Computed values

* SbB₃O₆ (C2): DFT (r2SCAN) electron effective mass in a direction tilted 4 degrees from the perpendicular to the ab plane 0.61 m0, m_e* at 4° from a 1.1 m0, electron effective mass along b 1.3 m0
* FrAmCl3 (I4/mcm): r²SCAN+rVV10 opposite-spin valence band edge below the VBM 4.75 eV, opposite-spin conduction band edge above the CBM 0.24 eV
* Bi₂CmO₄Br (P4/mmm): DFT (r2SCAN) formation energy per atom -2.1 eV/atom
* Pt₁₂MnTi₃ (P4/mmm): DFT (r2SCAN) average volume of titanium atoms by Bader partitioning 8.7 Å³, average volume of manganese atoms by Bader partitioning 9.9 Å³, average volume of platinum atoms by Bader partitioning 17.1 Å³